{"formula": "Ca2HgSb", "sg": "Fm-3m", "case": "+3% biaxial strain in the (111) plane, other dimensions held", "xc": "DFT-LDA", "DOS within ~0.2 eV of E_F [states/eV per atom]": 0.746, "mean Fermi speed [10⁵ m/s]": 5.642, "avg. in-plane stress (+ = tension) [GPa]": 2.842}
{"formula": "L12 ZrAl3", "sg": "Pm-3m", "xc": "DFT-LDA", "DOS within ~0.2 eV of E_F [states/eV per atom]": 0.449, "mean Fermi speed [10⁵ m/s]": 7.123}
{"formula": "Ag2ZnPbS4", "sg": "I-42m", "case": "+2.4% biaxial strain in the (100) plane", "xc": "DFT (PBE)", "remark": "doubtful", "DOS within ~0.2 eV of E_F [states/eV per atom]": 0.251}
{"formula": "Y3Sc3FeSb2", "sg": "Amm2", "case": "+2% uniaxial strain along [010], other dimensions held", "xc": "BLYP", "DOS within ~0.2 eV of E_F [states/eV per atom]": 1.134}
{"formula": "Li2CuNbO4", "sg": "P-6m2", "xc": "DFT (PBEsol)", "DOS within ~0.2 eV of E_F [states/eV per atom]": 0.260}
{"formula": "FeCS3", "sg": "R-3c", "xc": "DFT (PBEsol)", "DOS within ~0.2 eV of E_F [states/eV per atom]": 0.473}
{"formula": "ReMoS2Te2", "sg": "P3m1", "case": "+2% biaxial strain in the (0001) plane, other dimensions held", "xc": "r2SCAN meta-GGA", "DOS within ~0.2 eV of E_F [states/eV per atom]": 0.482}
{"formula": "VMoCl6", "sg": "P-31m", "xc": "rVV10", "DOS within ~0.2 eV of E_F [states/eV per atom]": 0.585, "spin polarization around the Fermi energy [%]": 78.67, "largest single-site spin moment (m_max) [μ_B]": 1.437}
{"formula": "TiWC", "sg": "P3m1", "xc": "optB88-vdW", "DOS within ~0.2 eV of E_F [states/eV per atom]": 0.351, "mean Fermi speed [10⁵ m/s]": 2.179}
{"formula": "HfWN2", "sg": "P-6m2", "xc": "WC", "DOS within ~0.2 eV of E_F [states/eV per atom]": 0.330, "mean Fermi speed [10⁵ m/s]": 2.748}
{"formula": "Bi3InN4", "sg": "I4/mmm", "case": "on the lattice of Y3InN4", "xc": "DFT (PBEsol)", "DOS within ~0.2 eV of E_F [states/eV per atom]": 0.098}
{"formula": "Hf2TiVN4", "sg": "P4mm", "case": "at 8 GPa", "xc": "r2SCAN meta-GGA", "DOS within ~0.2 eV of E_F [states/eV per atom]": 0.472}
{"formula": "Al3B5C", "sg": "Amm2", "case": "on the lattice of Mg3B5C", "xc": "DFT (PBE)", "DOS within ~0.2 eV of E_F [states/eV per atom]": 0.179}
{"formula": "CsLaTi2S6", "sg": "P-6m2", "case": "at 1.5 GPa", "xc": "DFT (PBEsol)", "DOS within ~0.2 eV of E_F [states/eV per atom]": 0.285}
{"formula": "TiSi2-type TiGe2", "case": "-2.25% biaxial strain in the (001) plane, other dimensions held", "xc": "revTPSS", "DOS within ~0.2 eV of E_F [states/eV per atom]": 0.358}
{"formula": "Pt2STe", "case": "free-standing 2D crystal, +1% uniaxial strain along a shortest lattice vector", "xc": "DFT (PBEsol)", "DOS within ~0.2 eV of E_F [states/eV per atom]": 0.557, "E_strained − E_unstrained [meV atom⁻¹]": 0.247, "in-plane uniaxial stress (+ tensile, − compressive) [N/m]": 0.389}
{"formula": "CuAlO2", "sg": "I-42d", "case": "+0.8% biaxial strain in the (001) plane", "xc": "DFT (PBEsol)", "remark": "doubtful", "DOS within ~0.2 eV of E_F [states/eV per atom]": 0.101}
{"formula": "MnFePt2Ni4", "sg": "C2/m", "case": "+0.75% uniaxial strain along [001]", "xc": "DFT (PBE)", "DOS within ~0.2 eV of E_F [states/eV per atom]": 0.704, "spin polarization around the Fermi energy [%]": -41.91, "largest single-site spin moment (m_max) [μ_B]": 3.414, "E_strained − E_unstrained [meV atom⁻¹]": 0.476, "uniaxial tensile stress (negative in compression) [GPa]": 1.929}
{"formula": "MnIrIn2", "sg": "Fm-3m", "case": "at 3 GPa", "xc": "DFT-LDA", "remark": "doubtful", "DOS within ~0.2 eV of E_F [states/eV per atom]": 0.913, "spin polarization around the Fermi energy [%]": -48.81}
{"formula": "MoTaS4", "case": "free-standing 2D crystal", "xc": "PW91", "DOS within ~0.2 eV of E_F [states/eV per atom]": 0.443}
{"formula": "full-Heusler FeCo2Ge", "xc": "DFT-LDA", "remark": "doubtful", "DOS within ~0.2 eV of E_F [states/eV per atom]": 1.189, "spin polarization around the Fermi energy [%]": -63.77}
{"formula": "Ni2OSBr2", "sg": "Pmm2", "case": "at 3 GPa", "xc": "DFT-LDA", "DOS within ~0.2 eV of E_F [states/eV per atom]": 0.496, "spin polarization around the Fermi energy [%]": 9.79, "largest single-site spin moment (m_max) [μ_B]": 0.300}
{"formula": "MnSnSe3", "sg": "R3", "xc": "DFT (PBEsol)", "DOS within ~0.2 eV of E_F [states/eV per atom]": 0.418, "spin polarization around the Fermi energy [%]": 12.95, "largest single-site spin moment (m_max) [μ_B]": 3.890}
{"formula": "Al3BN2As2", "sg": "Pmm2", "xc": "DFT-LDA", "DOS within ~0.2 eV of E_F [states/eV per atom]": 0.202}